Calculations on monoclinic Zr5CrN6 (C2/m) (same cell size and shape as Ti5CrN6) with r2SCAN yield a density of states within about 0.4 eV of the Fermi level of 0.424 states/eV per atom.